With r2SCAN, we obtain for S substituting for O (2-fold site) in In6TeO12 [R-3] (8.33% S) an a-axis lattice constant of 9.837 Å, a unit-cell edge length c of 9.224 Å, a d_avg (doped site to nearest atom) of 2.390 Å and a change in cell volume per atom of 6.131 %.